Computed values

SiO2(101) (α-cristobalite, 4.9 single silanols/nm²), band of the O-H stretch of hydrogen-bonded OH bonded to Mo and Si (one mode per cell) at the reacting site after the step Mo(CO)6 → Mo(CO)5* + CO, 1.6 nm² per periodic cell / PBEsol (remark: not checked against measurements; the product may have lower forms) / IR band intensity per simulation cell (electric field along the surface normal): 7.9 km/mol
Si(100)-(2×1), with one H on each dimer atom, band of the N-C stretch of CH2 bonded to C and N (mixed with the N-C stretch of CH3 bonded to N; skeletal bend at Si bonded to N and three Si; one mode per cell) at the reacting site after the step Si-H* + Hf(NEtMe)4 → Si-NEtMe* + HfH(NEtMe)3, 1.2 nm² cell / PBEsol (remark: not checked against measurements; the product may have lower forms) / IR band intensity per simulation cell (electric field along the surface normal): 2.0 km/mol